| Crystal | Symmetry | Method | Result |
|---|---|---|---|
| Cr₂Ga₄Sc | I4/mmm | r²SCAN | ⟨V_Bader⟩(Sc) 11.9 Å³; ⟨V_Bader⟩(Cr) 12.9 Å³; ⟨V_Bader⟩(Ga) 18.2 Å³ |
| Al₄Ga₃Zn | Pmna | r²SCAN | ⟨V_Bader⟩(Zn) 15.9 Å³; ⟨V_Bader⟩(Ga) 18.5 Å³; ⟨V_Bader⟩(Al) 14.6 Å³ |